Computed values

When O_i in low-density a-InGaZnO4 (ρ = 5.53 g/cm³) (charge -1, with O bonded to Zn at 1.95 Å, In at 2.12 Å) is calculated with r2SCAN meta-GGA (remark: a learned potential made the glass), the atoms-in-molecules (AIM) charge on that oxygen atom is -0.89 e.